Calculated properties

With r2SCAN with HSE06 band edges, we obtain for NiGa on GaN(0001) (remark: this method failed its lab check) an electron barrier of 1.33 eV and a hole barrier of 1.82 eV.

With r2SCAN+rVV10 with HSE06 band edges, we obtain for V₈N(210)/Ba₄Ta₂O₉(101̄2) (remark: this method failed a lab check: a barrier's change between two metals on one substrate) an electron barrier of 1.72 eV and a hole barrier of 3.88 eV.

With r2SCAN+rVV10 with HSE06 band edges, we obtain for the interface between Pb(001) and BeAl₂O₄(101) an electron barrier of 4.48 eV.

Calculations on the LaRh₃/AlAs(001) metal-semiconductor junction with r2SCAN with HSE06 band edges (remark: this method failed its lab check) yield an electron barrier of 0.84 eV and a hole barrier of 1.15 eV.

Calculations on P63/mmc MnSb(10-11) on F-43m AlSb(110) with r2SCAN+rVV10 with HSE06 band edges (remark: this method failed a lab check: a barrier's change between two metals on one substrate) yield an electron barrier of 1.02 eV and a hole barrier of 0.54 eV.

With r2SCAN with HSE06 band edges, we obtain for the Sm/CdSe(0001) metal-semiconductor junction (remark: this method failed a lab check: a barrier's change between two contacts on one III–V crystal; this method failed a lab check: a barrier's change between two nitrides or other such compounds on Si or Ge; 4f levels left out) an electron barrier of -0.14 eV and a hole barrier of 1.55 eV.

With r2SCAN with HSE06 band edges, we obtain for ScGa on BP(001) (remark: this method failed its lab check) an electron barrier of 0.77 eV and a hole barrier of 1.18 eV.

Calculations on the Ni₃Si/Si(001) metal-semiconductor junction, with La segregated at the interface with r2SCAN with HSE06 band edges (remark: this method failed its lab check) yield an electron barrier of 0.45 eV and a hole barrier of 0.66 eV.

With r2SCAN+rVV10 with HSE06 band edges, we obtain for P4/mmm BaNb4O6(001) on P63/m Si3N4(10-10) (remark: this method failed a lab check: a barrier's change between two metals on one substrate) an electron barrier of 2.24 eV and a hole barrier of 3.56 eV.

Calculations on the Mg/H-terminated diamond(110) metal-semiconductor junction with r2SCAN with HSE06 band edges (remark: this method failed its lab check) yield an electron barrier of 4.90 eV and a hole barrier of 0.40 eV.

With r2SCAN with HSE06 band edges, we obtain for the NiSb/6H-SiC(0001̄) metal-semiconductor junction (remark: this method failed its lab check) an electron barrier of 1.17 eV and a hole barrier of 1.74 eV.

With r2SCAN with HSE06 band edges, we obtain for the Sc₅Si₃/Si(001) metal-semiconductor junction, with P segregated at the interface (remark: this method failed its lab check) an electron barrier of 0.17 eV and a hole barrier of 0.95 eV.

With HSE, we obtain for P in place of As at the interface of Pd(001) on GaAs(001) (1.56×10¹⁴ per cm²) (remark: an idealized interface; the same calculation in r2SCAN failed its lab check on Si and Ge) an electron barrier of 0.79 eV and a hole barrier of 0.56 eV.

With r2SCAN+rVV10 with HSE06 band edges, we obtain for the interface between Ti(0001) and AlF₃(011̄2) an electron barrier of 2.97 eV.

With r2SCAN with HSE06 band edges, we obtain for the ZrC/c-BN(110) metal-semiconductor junction (remark: this method failed its lab check) an electron barrier of 3.13 eV and a hole barrier of 2.65 eV.

Calculations on Fm-3m Ag(100) on P-43n Ag3PO4(110) with r2SCAN+rVV10 with HSE06 band edges (remark: this method failed a lab check: a barrier's change between two metals on one substrate) yield an electron barrier of 0.72 eV and a hole barrier of 1.05 eV.

With r2SCAN with HSE06 band edges, we obtain for Lu on CdS(10-10) (remark: this method failed a lab check: a barrier's change between two contacts on one III–V crystal; this method failed a lab check: a barrier's change between two nitrides or other such compounds on Si or Ge) an electron barrier of -0.15 eV and a hole barrier of 2.31 eV.

Calculations on BaNb₄O₆(100)/NaYS₂(101̄4) with r2SCAN+rVV10 with HSE06 band edges (remark: this method failed a lab check: a barrier's change between two metals on one substrate) yield an electron barrier of 1.00 eV and a hole barrier of 2.18 eV.

With r²SCAN, we obtain for substitutional Sb on the Si site at the C49-TiSi₂(021)/Si(110) interface (areal density 1.19 × 10¹⁴ cm⁻²) (remark: an idealized interface; this method failed its lab check) an electron barrier of 0.28 eV and a hole barrier of 0.50 eV.

Calculations on the MoB/diamond(110) metal-semiconductor junction with r2SCAN with HSE06 band edges (remark: this method failed its lab check) yield an electron barrier of 4.31 eV and a hole barrier of 0.99 eV.

With r2SCAN with HSE06 band edges, we obtain for the GdB₆/4H-SiC(0001) metal-semiconductor junction (remark: this method failed its lab check; 4f levels left out) an electron barrier of 0.37 eV and a hole barrier of 2.77 eV.

With r2SCAN+rVV10 with HSE06 band edges, we obtain for Sn(100) on CaMoO4(001) (scheelite structure) an electron barrier of 0.66 eV.

With r2SCAN+rVV10 with HSE06 band edges, we obtain for the interface between Li(110) and Pb-terminated PbTiO₃(100) an electron barrier of 0.46 eV.

With r2SCAN+rVV10 with HSE06 band edges, we obtain for P63/mmc V2AlC(0001) on Pnna SnWO4(010) (remark: this method failed a lab check: a barrier's change between two metals on one substrate) an electron barrier of 0.37 eV and a hole barrier of 1.41 eV.

Calculations on the WSi₂/Si(001) metal-semiconductor junction, with O segregated at the interface with r2SCAN with HSE06 band edges (remark: this method failed its lab check) yield an electron barrier of 0.63 eV and a hole barrier of 0.49 eV.

With r2SCAN+rVV10 with HSE06 band edges, we obtain for Fm-3m TaC(100) on Fm-3m HfO2(111) (remark: this method failed a lab check: a barrier's change between two metals on one substrate) an electron barrier of 1.02 eV and a hole barrier of 4.41 eV.

Calculations on YB₁₂(100)/CoAsS(010) with r2SCAN+rVV10 with HSE06 band edges (remark: this method failed a lab check: a barrier's change between two metals on one substrate) yield an electron barrier of 0.53 eV and a hole barrier of 1.25 eV.

With r2SCAN with HSE06 band edges, we obtain for the Mo₂C/AlN(0001) metal-semiconductor junction (remark: this method failed its lab check) an electron barrier of 1.45 eV and a hole barrier of 4.16 eV.

Calculations on monolayer MoSe2 on MoSi2(110) with r2SCAN+rVV10 with HSE06 band edges (remark: this method failed a lab check: a barrier's change between two contacts, against spectra) yield an electron barrier of 0.54 eV and a hole barrier of 1.265 eV.

Calculations on P4/mbm YB4(100) on P21/m In6S7(101) with r2SCAN+rVV10 with HSE06 band edges (remark: this method failed a lab check: a barrier's change between two metals on one substrate) yield an electron barrier of -0.02 eV and a hole barrier of 0.72 eV.

With r2SCAN+rVV10 with HSE06 band edges, we obtain for Cu(100)/MnS(100) (remark: this method failed a lab check: a barrier's change between two metals on one substrate) an electron barrier of 1.08 eV and a hole barrier of 1.74 eV.

With r2SCAN with HSE06 band edges, we obtain for the WSi₂/Si(110) metal-semiconductor junction, with La segregated at the interface (remark: this method failed its lab check) an electron barrier of 0.46 eV and a hole barrier of 0.66 eV.